Calculated properties

TM gives O8 Ta2 Ti1 W1 (Cm) (remark: doubtful: it includes the strain energy of another functional's geometry) a heat of formation of -2.53 eV/atom.
PET-OMat-S (machine-learned potential) gives Cd3 Hg1 Se1 Te3 (P3m1) a bulk modulus B of 36 GPa.
r²SCAN+rVV10 predicts that CoNi4 (I4/mmm) has a computed Eg of 0.00 eV.
LDA gives Sc4CPb2 (I4/mmm) a mean atomic volume of 20.3 Å3/atom.